Calculated properties

At the r2SCAN level, rock-salt HfC [Fm-3m] shows an EPC constant λ of 0.190 and an electronic mean free path ℓ at 300 K of 24.59 nm.
At the r2SCAN level, fcc Ca (remark: doubtful) shows an EPC constant λ of 0.125.
According to r2SCAN, B2 ScAg has an EPC constant λ of 0.378 and an electronic mean free path ℓ at 300 K of 5.364 nm.
According to PBEsol, Pd [#225] (external pressure of 6 GPa) has an EPC constant λ of 0.326 and an electronic mean free path ℓ at 300 K of 8.216 nm.
At the PBEsol level, L12 ZrIr3 [#221] shows an EPC constant λ of 0.394 and an electronic mean free path ℓ at 300 K of 10.36 nm.
Experiment gives unstrained AuGa2 (fluorite, Fm-3m) an electron–phonon coupling constant of 0.442 (single crystal, by McMillan's formula, from measured Tc, assuming mu* = 0.1). At the r2SCAN level, fluorite-type AuGa2 (lattice fixed to that of PtGa2) shows an EPC constant λ of 0.745 and an electronic mean free path ℓ at 300 K of 9.286 nm.
At the r2SCAN level, perovskite Sc3AlN shows an EPC constant λ of 0.190 and an electronic mean free path ℓ at 300 K of 8.716 nm.
According to PBEsol, fluorite-type AuIn2 has an EPC constant λ of 0.385 and an electronic mean free path ℓ at 300 K of 15.56 nm.
At the PBEsol level, CrB-type CaSi [Cmcm] (at 8 GPa) shows an EPC constant λ of 0.241 and an electronic mean free path ℓ at 300 K of 9.142 nm.
At the r2SCAN level, rock-salt HfN shows an EPC constant λ of 0.964 and an electronic mean free path ℓ at 300 K of 4.326 nm.
In experiments on Au (Fm-3m), the electron–phonon coupling constant is 0.13 (femtosecond pump-probe reflectivity). At the r2SCAN level, face-centered cubic Au shows an EPC constant λ of 0.206 and an electronic mean free path ℓ at 300 K of 30.72 nm.
According to r2SCAN, B2 RuAl [Pm-3m] (at 2.5 GPa) has an EPC constant λ of 0.383 and an electronic mean free path ℓ at 300 K of 9.043 nm.